Within r2SCAN+rVV10, MoNPSe3 (P-1) is found to have a formation energy of -0.4 eV per atom.